Calculated properties

At the PET-MAD-S 1.6 (machine-learned potential) level, In4Rb (space group I4/mmm) (remark: without LO-TO splitting) shows a top zone-centre optical mode of 148 cm^-1.

According to WC, Cd5SSe5Zn (space group R3) has a calculated E_g of 0.89 eV.

According to PET-OMat-S (machine-learned potential), HfLi3Ti2 (space group P4/mmm) has a bulk modulus B of 54 GPa.

At the vdW-DF2 level, In3PdPt2Zn3Zr3 (space group Imm2) (at 10 gigapascals) shows a mean atomic volume of 18.3 Å3/atom.

At the RPA@r2SCAN level, HScTe (space group P-6m2) shows a ΔE_f of -1.03 eV/atom.

At the PET-OMat-S (machine-learned potential) level, V3W (space group Cmcm) shows a mean atomic volume of 14.1 Å3/atom.

According to SCAN, Sc2RhZn (space group P4/mmm) (remark: doubtful: it includes the strain energy of another functional's geometry) has a ΔE_f of -0.83 eV/atom.

At the HSEsol level, TiMoPtAl3 (space group Amm2) shows a calculated E_g of 0.00 eV.